Computed values

diamond cubic Si (Fd-3m), Ge on Si's site next to Zn on Si's site, charge +1, spin 3/2, about C3v symmetry, nucleus: Si with 4 Si at 2.36 Å, 5.92 Å from the atom with the most spin, mean of 3 alike; hybrid DFT (HSE06) (remark: the ground state is unsure; probably depends on the cell's size; sensitive to the k-mesh; the isotropic part lacks core polarization); A_iso(²⁹Si) -2.86 MHz; anisotropic ²⁹Si hyperfine constant b (A∥ = a + 2b) -1.68 MHz
a-InGaZnO4 (low density, 5.53 g/cc), Ga atom (bonded to 5 O; 3.24 Å from the defect) at interstitial H (charge -1; as a hydroxyl; nearest metals In at 2.5 Å, In at 2.7 Å, Ga at 2.9 Å, In at 3.0 Å and Ga at 3.0 Å); HSE06 on r2SCAN geometries (remark: such values missed their lab check; a learned potential made the glass; it may ionize in a larger cell; metals trap two of the electrons, and in HSE06 such forms are almost never as stable as charge +1; the sign means little, as η is near 1); nuclear quadrupole coupling constant C_Q of ⁷¹Ga 6.2 MHz
gas-phase reaction NbCl5(PMe3) → NbCl5 + PMe3; PBE0-D3(BJ); Nb-P bond distance to the departing ligand in the reactant complex 2.696 Å; total Wiberg-Mayer bond order to the leaving ligand 0.48; k_rel (relaxed force constant) of the bond undergoing dissociation 108 N/m; QTAIM charge of the leaving ligand in the reactant 0.25 e; electronic dissociation energy with fragments kept at their geometries in the reactant 186 kJ/mol
Sc single atom + V_Se(top) + V_Se(bottom), same column, in free-standing 1H-WSe2 monolayer, where the adatom comes to rest; r2SCAN+rVV10 (remark: this method missed its lab check); distance of the atom from the monolayer mid-plane 2.15 Å